Computed values

At the DFT-PBEsol level, Hf₄NbVGe₄ (No. 83) shows a ΔE$_{f}$ of -0.69 eV/atom.
According to optB88-vdW, Hf$_{8}$Al (I4/mmm) (remark: doubtful: it includes the strain energy of another functional's geometry) has a ΔE$_{f}$ of -0.07 eV/atom.
At the DFT-PBEsol level, Zr$_{2}$WGe$_{2}$ (P4/mbm) shows a ΔE$_{f}$ of -0.67 eV/atom.
At the DFT (LDA) level, Pd3AuSb8 (R-3) (remark: doubtful: it includes the strain energy of another functional's geometry) shows a ΔE$_{f}$ of -0.31 eV/atom.
According to MACE-MPA-0 (machine-learned potential), Mg$_{4}$Zn$_{4}$S$_{3}$O$_{2}$SeTe$_{2}$ (Pmm2) has a ΔE$_{f}$ of -1.08 eV/atom.
At the DFT (LDA) level, Mg8Ag6Sn (R-3) (remark: doubtful: it includes the strain energy of another functional's geometry) shows a ΔE$_{f}$ of -0.16 eV/atom.
At the vdW-DF2 level, InAl$_{6}$N$_{7}$ (Imm2) shows a ΔE$_{f}$ of -1.35 eV/atom.
At the r2SCAN+rVV10 level, NiC$_{2}$N$_{2}$Se$_{2}$ (C2/m) shows a ΔE$_{f}$ of 0.19 eV/atom.
According to MACE-MPA-0 (machine-learned potential), Sn$_{8}$Bi$_{2}$AsP$_{3}$ (Pm) (remark: doubtful: it relaxed to a cell whose proportions differ from the given one's by over 8%) has a ΔE$_{f}$ of 0.02 eV/atom.
At the WC level, MgRhPdZn (F-43m) (remark: doubtful: it includes the strain energy of another functional's geometry) shows a ΔE$_{f}$ of -0.56 eV/atom.
At the DFT-PBEsol level, In$_{4}$P$_{3}$As (I2$_{1}$2$_{1}$2$_{1}$) shows a ΔE$_{f}$ of -0.20 eV/atom.
According to optPBE-vdW, χ-WCo$_{3}$ has a ΔE$_{f}$ of -0.10 eV/atom.
At the PET-OMat-S (machine-learned potential) level, MoCrC (P3m1) shows a ΔE$_{f}$ of -0.10 eV/atom.
At the DFT-r2SCAN level, Ti$_{4}$Ru$_{2}$NiPtBi$_{4}$ (I-4) shows a ΔE$_{f}$ of -0.43 eV/atom.
At the DFT-PBEsol level, Ga$_{6}$As$_{5}$Sb (Cm) shows a ΔE$_{f}$ of -0.15 eV/atom.
According to rVV10, an ultrathin sheet of ZrTe (P4/nmm) (1-layer slab) has a ΔE$_{f}$ of -0.67 eV/atom.
According to DFT-r2SCAN, Cd$_{4}$HgS$_{3}$Se$_{2}$ (R3m) has a ΔE$_{f}$ of -0.65 eV/atom.
At the DFT-r2SCAN level, Sr$_{2}$Pt$_{2}$InSn$_{3}$ (Cm) shows a ΔE$_{f}$ of -0.79 eV/atom.
At the DFT (LDA) level, HfMoZr$_{6}$O$_{16}$ (I222) (remark: doubtful: it includes the strain energy of another functional's geometry) shows a ΔE$_{f}$ of -3.60 eV/atom.
According to DFT (LDA), TaCoNi2 (I-4m2) (remark: doubtful: it includes the strain energy of another functional's geometry) has a ΔE$_{f}$ of -0.32 eV/atom.
According to DFT-r2SCAN, Ca$_{2}$Au$_{3}$Ag (Fmmm) has a ΔE$_{f}$ of -0.65 eV/atom.
At the PET-OMAD-S (machine-learned potential) level, CuPd$_{5}$Au$_{6}$In$_{4}$ (Fmmm) shows a ΔE$_{f}$ of -0.32 eV/atom.
According to PET-OMAD-S (machine-learned potential), W$_{6}$Nb$_{5}$MoPt$_{4}$ (I-42m) (remark: doubtful: it relaxed to a cell whose proportions differ from the given one's by over 8%) has a ΔE$_{f}$ of -0.11 eV/atom.
At the DFT-r2SCAN level, TiTaNbMn3 (I4/mmm) (remark: doubtful: it includes the strain energy of another functional's geometry) shows a ΔE$_{f}$ of -0.09 eV/atom.